Computed values

| Compound | Space group | experiment | Functional | Theoretical band gap in GLLB-SC [eV] |
|---|---|---|---|---|
| chalcopyrite lithium indium telluride | #122 | band gap = 1.46 eV (chalcopyrite) | GLLB-SC | 2.61 |